MnNi9Zr2 [P4/mmm, no. 123]; DFT (r2SCAN); mean Bader charge (Zr): 1.57 e; mean Bader charge (Mn): 0.69 e; mean Bader charge (Ni): -0.43 e